Within WC, Cs2ClF (P4/mmm) (remark: doubtful: it includes the strain energy of another functional's geometry) is found to have an enthalpy of mixing ΔH_mix from the Fm-3m end members CsF and CsCl of 88.51 meV atom⁻¹.